{"compound": "the reaction CO2* → CO* + O* on Rh(211)", "method": "r2SCAN+rVV10//rev-vdW-DF2", "remark": "the same calculation in rev-vdW-DF2 missed its lab check; the slab's lower magnetic state isn't used", "forward activation barrier from the adsorbed reactant [eV]": 0.68, "TS energy vs. gas-phase reactant [eV]": -0.37}
{"compound": "reaction Cu(iPr-amd)* → Cu(CH3CH(CH2)NC(CH3)NCH(CH3)CH3)* + H* on Al-terminated θ-CuAl2(001) precovered with 21.9 Cu per nm²", "system": "1.83 nm² cell, iPr-amd: N,N'-diisopropylacetamidinate", "method": "optB88-vdW//rev-vdW-DF2", "remark": "the same calculation in rev-vdW-DF2 missed its lab check on clean surfaces' barriers; the surface itself rearranges; the layer rearranges into a lower form than its reference; counts from the reactant's rearranged layer; the top may be too high, as its layer is in a higher form than the reactant's; the layer is metastable", "forward activation barrier from the adsorbed reactant [eV]": 1.41}